Computed values

Task: estimate the r2SCAN+rVV10 result for phosphorus pentaselenide (space group P2_1/c).
Answer: net magnetic moment μ 0.00 Bohr magnetons per atom

Task: estimate the r2SCAN+U result for CuSmLaBaO5 (space group Cmmm) (remark: 4f moments left out; the magnetic order is undecided).
Answer: net magnetic moment μ 0.11 Bohr magnetons per atom

Q: What does r2SCAN+rVV10 give for Fe2La5B6 (space group R-3m)?
A: The net magnetic moment μ is 0.00 Bohr magnetons per atom.

Q: What does r2SCAN meta-GGA give for Co3FeDy2 (space group R-3m) (remark: 4f moments left out)?
A: The net magnetic moment μ is 0.83 Bohr magnetons per atom.

Q: What does r2SCAN+U give for columbite-(Mn) (manganese niobate)?
A: The net magnetic moment μ is 0.00 Bohr magnetons per atom.

Task: estimate the HSE06 hybrid DFT result for aluminium sulfide (space group I4_1md).
Answer: net magnetic moment μ 0.00 Bohr magnetons per atom

Task: estimate the r2SCAN meta-GGA result for KRh6B4 (space group P6/mmm).
Answer: net magnetic moment μ 0.00 Bohr magnetons per atom

Q: What does r2SCAN+rVV10 give for K2GeSe3 (space group P-1)?
A: The net magnetic moment μ is 0.00 Bohr magnetons per atom.